orthorhombic CuSiO (Cmcm, #63) was studied in DFT (r2SCAN), where its E_form equals -1.2 eV/atom.
monoclinic SrTiNb₂N₅ (P2₁/m, #11) was studied in DFT (r2SCAN), where its E_form equals -1.4 eV/atom.